Computed values

Within PET-OMAD-S (machine-learned potential), NaIr3B (space group P6/mmm) is found to have a VRH shear modulus G of 38.02 GPa, a VRH Young's modulus of 107.6 GPa, a c11 of 306.7 GPa, a c12 of 142.1 GPa, a c13 of 144.7 GPa and a c33 of 456.7 GPa. Within MACE-MPA-0 (machine-learned potential), VMoNi10 (space group P-1, triclinic) is found to have a VRH shear modulus G of 90.85 GPa, a VRH Young's modulus of 238.3 GPa, a largest normal-mode wavenumber at the simulation cell's Brillouin-zone center of 243.5 cm-1, an E_mix (ref. VNi5 and MoNi5, both C2/m) of 2.525 meV per atom, a VRH Poisson's ratio of 0.312 and a polycrystalline longitudinal elastic wave velocity vl of 6.106 km s⁻¹. Zr2W3Al (space group R-3m, rhombohedral) was studied in SevenNet-0 (machine-learned potential), where its VRH shear modulus G equals 47.24 GPa, its VRH Young's modulus equals 130.8 GPa, its c11 equals 284.3 GPa, its c12 equals 189.1 GPa, its c13 equals 136.2 GPa and its c33 equals 238.2 GPa. Ca6GeO8 (space group Fm-3m, cubic) was studied in SevenNet-0+D3(BJ) (machine-learned potential), where its VRH shear modulus G equals 63.36 GPa, its VRH Young's modulus equals 158.6 GPa, its c11 equals 196.4 GPa, its c12 equals 61.32 GPa, its c44 equals 60.70 GPa and its VRH Poisson's ratio equals 0.252. BaSnPbO3 (space group Cc, monoclinic) was studied in MACE-MPA-0 (machine-learned potential), where its VRH shear modulus G equals 15.38 GPa, its VRH Young's modulus equals 39.30 GPa, its largest normal-mode wavenumber at the simulation cell's Brillouin-zone center equals 510.1 cm-1, its E_mix (ref. BaSn2O3 and BaPb2O3, both C2/c) equals -17.31 meV per atom, its VRH Poisson's ratio equals 0.277 and its polycrystalline longitudinal elastic wave velocity vl equals 2.829 km s⁻¹. Within PET-OMat-S (machine-learned potential), Hf2Zr2TiCrN6 (space group C2, monoclinic) (remark: not the ground state) is found to have a VRH shear modulus G of 122.3 GPa, a VRH Young's modulus of 312.2 GPa, a largest normal-mode wavenumber at the simulation cell's Brillouin-zone center of 577.4 cm-1, an E_mix (ref. HfZrTiN3 and HfZrCrN3, both Imm2) of 11.02 meV per atom, a VRH Poisson's ratio of 0.276 and a polycrystalline longitudinal elastic wave velocity vl of 6.631 km s⁻¹. Within PBEsol, zinc-blende CdTe (space group F-43m) is found to have a VRH shear modulus G of 14.03 GPa, a VRH Young's modulus of 37.84 GPa, a c11 of 52.95 GPa, a c12 of 35.96 GPa and a c44 of 19.64 GPa. Experiment gives it a shear modulus of 14.2 GPa, a Young's modulus of 37 GPa (zincblende), a C11 of 53.3 GPa (single crystal, 293 K, ultrasonic), a C12 of 37.4 GPa (293 K) and a C44 of 20.4 GPa (cubic). Within PET-MAD-S 1.6 (machine-learned potential), Ga2AlBSb4 (space group R3m, rhombohedral) is found to have a VRH shear modulus G of 35.01 GPa, a VRH Young's modulus of 87.18 GPa, a c11 of 103.4 GPa, a c12 of 32.23 GPa, a c13 of 28.59 GPa and a c33 of 128.8 GPa. Within PET-MAD-S 1.6 (machine-learned potential), ordered Sn0.25Ge0.75Se2 (space group P-4, tetragonal) is found to have a VRH shear modulus G of 12.21 GPa, a VRH Young's modulus of 30.27 GPa, a c11 of 33.11 GPa, a c12 of 2.68 GPa, a c13 of 20.90 GPa and a c33 of 38.20 GPa. Ba2ZrSnN4 (space group I-4, tetragonal) was studied in PET-OMAD-S (machine-learned potential), where its VRH shear modulus G equals 21.74 GPa, its VRH Young's modulus equals 59.52 GPa, its c11 equals 171.3 GPa, its c12 equals 63.96 GPa, its c13 equals 72.08 GPa and its c33 equals 62.57 GPa. Within PBEsol, KCd2GaSe4 (space group I-4, tetragonal) is found to have a VRH shear modulus G of 3.10 GPa, a VRH Young's modulus of 9.06 GPa, a c11 of 47.49 GPa, a c12 of 36.61 GPa and a c13 of 37.75 GPa. GaAsS4 (space group I-4, tetragonal) was studied in PET-OMAD-S+D3(BJ) (machine-learned potential) (remark: doubtful: it relaxed to a cell whose proportions differ from the given one's by over 8%), where its VRH shear modulus G equals 20.79 GPa, its VRH Young's modulus equals 50.91 GPa, its c11 equals 47.26 GPa, its c12 equals 10.23 GPa, its c13 equals 30.34 GPa and its c33 equals 59.27 GPa. SnGe8Si3 (space group P3m1, trigonal) was studied in GFN1-xTB (tight binding), where its VRH shear modulus G equals 27.79 GPa, its VRH Young's modulus equals 73.52 GPa, its c11 equals 106.5 GPa, its c12 equals 54.04 GPa, its c13 equals 42.74 GPa and its c33 equals 130.5 GPa. Within SevenNet-0 (machine-learned potential), PdRuF6 (space group R-3) is found to have a VRH shear modulus G of 14.30 GPa, a VRH Young's modulus of 33.51 GPa, a c11 of 29.49 GPa, a c12 of -0.70 GPa, a c13 of 17.72 GPa and a c33 of 51.08 GPa. Within PET-OMAD-S (machine-learned potential), Sc3InGaN5 (space group R3m, rhombohedral) is found to have a VRH shear modulus G of 97.87 GPa, a VRH Young's modulus of 251.7 GPa, a c11 of 368.7 GPa, a c12 of 130.0 GPa, a c13 of 99.17 GPa and a c33 of 369.9 GPa. Ag3NbS2Te2 (space group C2, monoclinic) was studied in PET-OMat-S (machine-learned potential), where its VRH shear modulus G equals 9.51 GPa, its VRH Young's modulus equals 26.54 GPa, its VRH Poisson's ratio equals 0.396, its polycrystalline longitudinal elastic wave velocity vl equals 3.179 km s⁻¹, its polycrystalline transverse sound velocity equals 1.320 km s⁻¹ and its θD from elastic constants equals 146.4 K. Within PET-MAD-S 1.6 (machine-learned potential), Zn2PtAg (space group P4/mmm, tetragonal) is found to have a VRH shear modulus G of 43.57 GPa, a VRH Young's modulus of 115.6 GPa, a c11 of 190.7 GPa, a c12 of 79.97 GPa, a c13 of 91.84 GPa and a c33 of 118.3 GPa. Ti2NiPtGe2 (space group P-4m2, tetragonal) was studied in PBEsol, where its VRH shear modulus G equals 75.43 GPa, its VRH Young's modulus equals 196.0 GPa, its largest normal-mode wavenumber at the simulation cell's Brillouin-zone center equals 306.5 cm-1, its E_mix (ref. TiPtGe and TiNiGe, both F-43m) equals 20.17 meV per atom, its VRH Poisson's ratio equals 0.299 and its polycrystalline longitudinal elastic wave velocity vl equals 5.539 km s⁻¹. Within r²SCAN, BaK2HfSe3S (space group P1, triclinic) is found to have a VRH shear modulus G of 10.64 GPa, a VRH Young's modulus of 27.60 GPa, a VRH Poisson's ratio of 0.297, a polycrystalline longitudinal elastic wave velocity vl of 2.987 km s⁻¹ and a polycrystalline transverse sound velocity of 1.605 km s⁻¹. Within PET-OMat-S (machine-learned potential), Pd2AuCu (space group P4/mmm, tetragonal) is found to have a VRH shear modulus G of 39.65 GPa, a VRH Young's modulus of 109.1 GPa, a c11 of 172.5 GPa, a c12 of 128.2 GPa, a c13 of 133.3 GPa and a c33 of 177.4 GPa. Sr2Pt2Si3Ge3 (space group C2, monoclinic) was studied in SevenNet-l3i5 (machine-learned potential), where its VRH shear modulus G equals 23.59 GPa, its VRH Young's modulus equals 64.84 GPa, its largest normal-mode wavenumber at the simulation cell's Brillouin-zone center equals 382.5 cm-1, its E_mix (ref. SrPtGe3 and SrPtSi3, both I4mm) equals -8.700 meV per atom, its VRH Poisson's ratio equals 0.374 and its polycrystalline longitudinal elastic wave velocity vl equals 4.050 km s⁻¹. Within MACE-MPA-0 (machine-learned potential), Ir2O3 (space group R-3c, rhombohedral) is found to have a VRH shear modulus G of 38.20 GPa, a VRH Young's modulus of 109.4 GPa, a c11 of 345.3 GPa, a c12 of 283.5 GPa, a c13 of 250.6 GPa and a c33 of 252.8 GPa. Within MACE-MPA-0 (machine-learned potential), PbMgSnS3 (space group P3m1) is found to have a VRH shear modulus G of 24.90 GPa, a VRH Young's modulus of 65.05 GPa, a c11 of 80.02 GPa, a c12 of 37.35 GPa, a c13 of 44.27 GPa and a c33 of 94.90 GPa. Within MACE-MPA-0 (machine-learned potential), Cd3Al2Te6 (space group R3) is found to have a VRH shear modulus G of 12.07 GPa, a VRH Young's modulus of 30.92 GPa, a c11 of 36.93 GPa, a c12 of 15.66 GPa, a c13 of 13.43 GPa and a c33 of 55.65 GPa.